Calculated properties

Within DFT-PBE, V₅Si₃ (I4/mcm) is found to have an E_f of -0.59 eV atom⁻¹. In the lab, it shows a formation enthalpy of -94 kcal/mol, or -0.51 eV/atom (298 K).
Ba₃CdON₂ (P4/mmm) was studied in r2SCANh, where its net magnetic moment μ equals 0.00 μ_B/atom.
Within DFT (r2SCAN), Zr₃Ni₄Sb₄ (P-43m) is found to have a mean atomic volume of 20.2 Å³/atom.
CuSb₂Xe₄F₂₀ (I-4) was studied in r2SCAN+rVV10, where its calculated minimum direct band gap equals 1.45 eV.
K₂NaOsO₆ (Imm2) was studied in DFT (r2SCAN), where its crystal density equals 4.45 g/cm³, its decomposition energy (negative if stable) equals 45 meV per atom and its cohesive energy (E_coh) equals 4.21 eV atom⁻¹.
SbTeI (P3m1) was studied in hybrid DFT (HSE06), where its calculated minimum direct band gap equals 1.40 eV.
Cs₂NaLuCl₆ double perovskite was studied in DFT-PBE, where its mean atomic volume equals 31.7 Å³/atom.
Within r2SCAN+rVV10, Rb₂LiYBr₆ elpasolite is found to have a mean atomic volume of 32.0 Å³/atom.
Within DFT (r2SCAN), TiIrGe (P-62m) (no spin) is found to have a crystal density of 11.37 g/cm³, a cohesive energy (E_coh) of 5.99 eV atom⁻¹ and a total DOS at the Fermi energy of 0.78 per eV per atom.
Within r2SCAN+rVV10, MgMnVTe3 (P-6m2) is found to have an E_f of -0.72 eV atom⁻¹.
PbBiO₂F (C2/m) was studied in DFT (r2SCAN), where its mean atomic volume equals 17.6 Å³/atom.
Within DFT (r2SCAN), Ti₃Fe₄Co₈ (Pm-3m) is found to have a net magnetic moment μ of 1.34 μ_B/atom.